Relaxed structures from a DFT study of perovskite LaLuO3; (110) film at +2% biaxial strain

They can include metastable forms, forms that only their symmetry keeps from distorting, and reference structures, such as a clean host or a free molecule. Many lattices were held, and may come from another functional. Learned potentials proposed many of the starting structures, and made any amorphous part.

A crystal, started in the perovskite structure (LaLuO3), relaxed in PBEsol while clamped as a (110) film:
{"group": "Pnma", "cell": {"a": 5.969, "b": 8.441, "c": 5.703}, "sites": [["La", "4c", 0.0503, 0.75, 0.9815], ["Lu", "4b", 0, 0, 0.5], ["O", "4c", 0.0492, 0.25, 0.6184], ["O", "8d", 0.1996, 0.0659, 0.197]]}

A crystal, started in the perovskite structure (LaLuO3), relaxed in r2SCAN+rVV10 while clamped as a (110) film:
{"group": "Pnma", "cell": {"a": 5.986, "b": 8.466, "c": 5.722}, "sites": [["La", "4c", 0.0493, 0.75, 0.9831], ["Lu", "4b", 0, 0, 0.5], ["O", "4c", 0.0468, 0.25, 0.6152], ["O", "8d", 0.1985, 0.0634, 0.1957]]}

A crystal, started in the perovskite structure (LaLuO3), relaxed in LDA while clamped as a (110) film:
{"group": "Pnma", "cell": {"a": 5.921, "b": 8.373, "c": 5.659}, "sites": [["La", "4c", 0.0513, 0.75, 0.9815], ["Lu", "4b", 0, 0, 0.5], ["O", "4c", 0.0481, 0.25, 0.6171], ["O", "8d", 0.1997, 0.0655, 0.197]]}
